Simulation summary

VGeO4 in Pmmn by DFT (r2SCAN) => ρ_calc 5.436 g/cc, average nearest-neighbour interatomic distance 1.886 Å, lattice parameter along the a axis 6.237 Å, cell length b 6.246 Å, lattice parameter c 5.884 Å
YSc2Se3 in P-3m1 by DFT (r2SCAN) => ρ_calc 5.329 g/cc, average nearest-neighbour interatomic distance 2.764 Å, lattice parameter along the a axis 3.934 Å, lattice parameter c 9.664 Å, average distance from the Se site to its 6 nearest neighbors 2.786 Å
In3Cu4Pd in P3m1 by DFT (r2SCAN) => ρ_calc 8.660 g/cc, average nearest-neighbour interatomic distance 2.608 Å, lattice parameter along the a axis 3.059 Å, lattice parameter c 16.68 Å, average distance from the Pd site to its 12 nearest neighbors 2.817 Å
CdPbO3 in R-3 by hybrid DFT (HSE06) => ρ_calc 8.717 g/cc, average nearest-neighbour interatomic distance 2.158 Å, lattice parameter along the a axis 5.659 Å, lattice parameter c 15.15 Å, average distance from the Pb site to its 6 nearest neighbors 2.182 Å